We ran r2SCAN meta-GGA on rhombohedral Ti2AgAl3 (R-3m) and found that its magnetisation μ_0M is 0.22 T and its spin polarization at E_F is -50 %. We ran r2SCAN+rVV10 on C16H24Cl4CuN2 (C2) and found that its magnetisation μ_0M is 0.024 T. When monoclinic Cs2Sc2PaTe6 (C2/m) is calculated with r2SCAN+rVV10, the magnetisation μ_0M is 0.027 T. We ran r2SCAN+rVV10 on Y3Se2 (P-3m1) and found that its magnetisation μ_0M is 0.079 T and its spin polarization at E_F is 2 %. We ran r2SCAN meta-GGA on tetragonal CoFeRhS4 (P4122) and found that its magnetisation μ_0M is 0.20 T and its spin polarization at E_F is 6 %. When hexagonal Y6Ga2Al (P-62m) is calculated with r2SCAN meta-GGA, the magnetisation μ_0M is 0.16 T and the spin polarization at E_F is 65 %. When monoclinic BaU2S5 (P21/c) is calculated with r2SCAN meta-GGA, the magnetisation μ_0M is 0.24 T. When Cs2TaBr2Cl4 (I4/mmm) is calculated with r2SCAN+rVV10, the magnetisation μ_0M is 0.041 T. We ran r2SCAN meta-GGA on rhombohedral Na2N2F (R-3m) and found that its magnetisation μ_0M is 0.063 T and its spin polarization at E_F is -47 %. We ran r2SCAN meta-GGA on orthorhombic Co5Ni2Pt (Pmmn) and found that its magnetisation μ_0M is 1.43 T and its spin polarization at E_F is -59 %. When HgV4O10 (C2/m) is calculated with r2SCAN+U, the magnetisation μ_0M is 0.060 T and the spin polarization at E_F is 100 %. When trigonal NaCe2Br6 (P-31m) is calculated with r2SCAN+U, the magnetisation μ_0M is 0.11 T. When monoclinic Ag2Mn2InS6 (C2/m) is calculated with r2SCAN meta-GGA, the magnetisation μ_0M is 0.38 T and the spin polarization at E_F is 100 %. We ran r2SCAN meta-GGA on Y2Co17 (R-3m) and found that its magnetisation μ_0M is 1.40 T and its spin polarization at E_F is -65 %. As measured, it has a saturation magnetisation of 1.26 T (Th2Zn17 type). When cubic Hf2FeCo (Fm-3m) is calculated with r2SCAN meta-GGA, the magnetisation μ_0M is 0.22 T and the spin polarization at E_F is 49 %. We ran r2SCAN meta-GGA on rhombohedral Ag6TaF12 (R-3) and found that its magnetisation μ_0M is 0.039 T and its spin polarization at E_F is -90 %.